Computed values

formula & system & functional & remark & result \\
\hline
free-standing (101) slab of polar orthorhombic (Pca21) HfO$_2$ with 8 cation layers & unpassivated film, in-plane lattice biaxially strained by -1.5%, c is the polar axis, surface names follow its pre-relaxation polarization & r²SCAN+rVV10 & not checked against measurements; the film left that phase as it relaxed, and what it became depends on the search & average net cation charge from Bader analysis in cation layer 7, counted from the face with positive bound charge 2.64 e; average net cation charge from Bader analysis in cation layer 8, counted from the face with positive bound charge 2.59 e \\
free-standing (101) slab of polar orthorhombic (Pca21) Hf$_{0.5}$Zr$_{0.5}$O$_2$ with 8 cation layers & polarization along c, Hf and Zr on alternating planes, (1×2) surface cell of 74 Å² with 3 extra F⁻ on the positive side and 3 F on O sites on the negative side & r²SCAN+rVV10 & not checked against measurements & average net cation charge from Bader analysis in cation layer 7, counted from the face with positive bound charge 2.67 e; average net cation charge from Bader analysis in cation layer 8, counted from the face with positive bound charge 2.62 e \\
free-standing α-Al$_2$O$_3$(0001) thin film (corundum, R$\bar{3}$c, 8 cation layers) & 2 adsorbed HF per face per 20 Å² surface unit cell, indices based on a 4.8 × 4.8 × 13.0 Å unit cell & r²SCAN+rVV10 & not checked against measurements; sensitive to the arrangement of H & ⟨q$_{Bader}$⟩ of cations in cation layer 7 (numbered from the higher-E$_{vac}$ side) 2.52 e; ⟨q$_{Bader}$⟩ of cations in cation layer 8 (numbered from the higher-E$_{vac}$ side) 2.52 e \\
free-standing (001) slab of polar orthorhombic (Pca21) ZrO$_2$ with 12 cation layers & polar along c, both faces bare and identified by their as-cleaved polarity & r²SCAN+rVV10 & not checked against measurements; the film left that phase as it relaxed, and what it became depends on the search & average net cation charge from Bader analysis in cation layer 7, counted from the face with positive bound charge 2.67 e; average net cation charge from Bader analysis in cation layer 8, counted from the face with positive bound charge 2.67 e; average net cation charge from Bader analysis in cation layer 9, counted from the face with positive bound charge 2.67 e; average net cation charge from Bader analysis in cation layer 10, counted from the face with positive bound charge 2.67 e; average net cation charge from Bader analysis in cation layer 11, counted from the face with positive bound charge 2.66 e; average net cation charge from Bader analysis in cation layer 12, counted from the face with positive bound charge 2.58 e \\
cubic MgO (110) slab model (rock salt, Fm-3m, 10 cation layers, no substrate) & 2×2 lateral supercell (A = 50 Å²), top and bottom surfaces each carrying 3 H$_2$O & r²SCAN+rVV10 & not checked against measurements; sensitive to the arrangement of H & ⟨q$_{Bader}$⟩ of cations in cation layer 7 (numbered from the higher-E$_{vac}$ side) 1.67 e; ⟨q$_{Bader}$⟩ of cations in cation layer 8 (numbered from the higher-E$_{vac}$ side) 1.67 e; ⟨q$_{Bader}$⟩ of cations in cation layer 9 (numbered from the higher-E$_{vac}$ side) 1.67 e; ⟨q$_{Bader}$⟩ of cations in cation layer 10 (numbered from the higher-E$_{vac}$ side) 1.67 e \\